compound & symmetry & system & functional & remark & result \\
\hline
zirconium niobium nickel antimonide (ZrNbNi$_{12}$Sb$_{2}$) & I4/mmm, tetragonal & - & PET-OMat-S (machine-learned potential) & without LO-TO splitting & highest-frequency Γ mode without LO–TO splitting 239 cm^-1 \\
indium telluride (In$_{7}$Te) & Fm$\bar{3}$m, cubic & - & HSE & - & V/N 28.2 Å³ per atom \\
In3GaAl2As6 & Cm & +2.4% biaxial strain in the (001) plane, other dimensions held & HSE & - & computed lowest direct bandgap 0.875 eV; 50th-percentile optical transition energy 4.479 eV; strain-induced change in total energy 13.13 meV per atom; half-trace of the in-plane stress tensor (compression negative) 3.365 GPa \\
Sc$_{4}$AsTe$_{4}$ & I4/m, tetragonal & - & GGA-PBEsol & - & V/N 25.7 Å³ per atom \\
indium gallium aluminum nitride (In$_{2}$GaAl$_{5}$N$_{8}$) & Cm, monoclinic & - & evGW0@r2SCAN & - & computed lowest direct bandgap 3.532 eV \\
barium aluminum gallium oxide (BaAl$_{2}$Ga$_{2}$O$_{7}$) & P6$_{3}$/m, hexagonal & under 4.5 GPa & GGA-PBEsol & - & computed E$_{g}$ 4.21 eV \\
ordered HfGa$_{0.75}$Al$_{0.25}$ & Pmm2, orthorhombic & - & r2SCAN+SOC & - & mean density of states in a window of roughly ±0.2 eV centred on E$_{F}$ 0.503 states/eV per atom \\
W$_{2}$Cu$_{5}$Pt$_{7}$Ni$_{2}$ intermetallic & I$\bar{4}$2m, tetragonal & - & PET-OMat-S (machine-learned potential) & - & E$_{form}$ -0.07 eV per atom \\
MnNi$_{3}$Se$_{2}$S$_{2}$ & Cmm2, orthorhombic & - & GGA-PBEsol & - & V/N 17.2 Å³ per atom \\
FeCoNi$_{3}$ intermetallic & R3m, rhombohedral & - & PET-OMat-S (machine-learned potential) & - & G$_{VRH}$ 88.91 GPa; aggregate Young's modulus Y (VRH) 227.7 GPa; stiffness matrix element C11 316.5 GPa; stiffness matrix element C12 122.3 GPa; stiffness matrix element C13 79.44 GPa; stiffness matrix element C33 359.2 GPa \\
lead magnesium zinc telluride (Pb$_{2}$MgZnTe$_{4}$) & Pmmm, orthorhombic & - & r2SCAN+rVV10 & - & mean density of states in a window of roughly ±0.2 eV centred on E$_{F}$ 0.181 states/eV per atom \\
Mn$_{2}$Fe$_{5}$Ni$_{3}$ intermetallic & P2/m, monoclinic & - & GGA-PBEsol & doubtful & net spin moment 0.89 Bohr magnetons per atom \\
Os2Rh5Cu & I4/mmm & - & r²SCAN & doubtful: it includes the strain energy of another functional's geometry & E$_{form}$ 0.21 eV per atom \\
NiCo$_{4}$Pd intermetallic & P3m1, trigonal & - & r²SCAN & - & V/N 11.5 Å³ per atom \\
InSb$_{3}$S$_{2}$Te$_{4}$ & Pm, monoclinic & +2% equibiaxial strain in (001) & SevenNet-0+D3(BJ) (machine-learned potential) & - & V/N 28.8 Å³ per atom \\
NiCo$_{6}$Al intermetallic & P4/mmm, tetragonal & - & MACE-MPA-0 (machine-learned potential) & without LO-TO splitting & highest-frequency Γ mode without LO–TO splitting 310 cm^-1 \\